When cubic NiAsP (P213, cubic) is calculated with r²SCAN, the E_form is -0.33 eV per atom.
We ran r2SCAN+rVV10 on monoclinic CsSrNbS4 (P21/m, monoclinic) and found that its E_form is -1.67 eV per atom.
We ran r²SCAN on Ca5Ge3O (I4/mcm) and found that its E_form is -1.21 eV per atom.
We ran r²SCAN on SrPd4SnP2 (P4/mmm) and found that its E_form is -0.72 eV per atom.
We ran r2SCAN+rVV10 on orthorhombic K2LiP (Cmcm, orthorhombic) and found that its E_form is -0.51 eV per atom.
We ran r2SCAN+rVV10 on trigonal Rb3Ag2RhCl9 (P-3m1, trigonal) and found that its E_form is -1.42 eV per atom.
We ran r2SCAN+rVV10 on monoclinic RbSnP2S7 (C2, monoclinic) and found that its E_form is -0.55 eV per atom.
When tetragonal V2Os2Al (I4/mmm, tetragonal) is calculated with r²SCAN, the E_form is -0.57 eV per atom.
We ran r²SCAN on tetragonal NaAg2F4 (I41/amd, tetragonal) and found that its E_form is -1.70 eV per atom.
When hexagonal CsGdTe2 (P63/mmc, hexagonal) is calculated with r2SCAN+rVV10, the E_form is -1.65 eV per atom.
We ran r²SCAN on tetragonal Ti4RhGa3 (P4/mmm, tetragonal) and found that its E_form is -0.50 eV per atom.
We ran r2SCAN+U on CoCr(PO4)2 (P21/m) and found that its E_form is -2.18 eV per atom.
We ran r2SCAN+rVV10 on tetragonal CaEuH2I2 (P4mm, tetragonal) and found that its E_form is -1.32 eV per atom.
We ran r²SCAN on rhombohedral Be2GeO4 (R-3, rhombohedral) and found that its E_form is -2.49 eV per atom.
When monoclinic BaFe2F8 (C2, monoclinic) is calculated with r2SCAN+U, the E_form is -3.09 eV per atom.
When C20H18CdN8O10 (P-1) is calculated with r2SCAN+rVV10, the E_form is -0.33 eV per atom.
We ran r2SCAN+rVV10 on K5AuP2 (P63/mmc) and found that its E_form is -0.49 eV per atom.
When tetragonal Ta2CrPt9 (P4/mmm, tetragonal) is calculated with r²SCAN, the E_form is -0.62 eV per atom.
We ran r²SCAN on monoclinic Y3Pt4Si2 (C2/m, monoclinic) and found that its E_form is -1.28 eV per atom.
When triclinic C26H28CoN6O8 (P-1, triclinic) is calculated with r2SCAN+rVV10, the E_form is -0.30 eV per atom.
We ran r²SCAN on ScZrNiCu (Amm2) and found that its E_form is -0.32 eV per atom.
When monoclinic LiRaBiSe3 (P21/m, monoclinic) is calculated with r2SCAN+rVV10, the E_form is -1.31 eV per atom.
When triclinic Ba2Co4O7Cl (P-1, triclinic) is calculated with r2SCAN+U, the E_form is -1.82 eV per atom.
When orthorhombic RhGaAl2 (Cmcm, orthorhombic) is calculated with r²SCAN, the E_form is -0.58 eV per atom.